SnS-structured SnS in the monolayer limit, at +1% biaxial strain, uniform polarization reversal at fixed lattice, at the transition state | r2SCAN+rVV10 (remark: not checked against measurements) | shortest Sn-S bond distance (Sn coordination number 5): 2.54 Å | largest Sn–S interatomic distance for Sn with 5 neighbours: 3.28 Å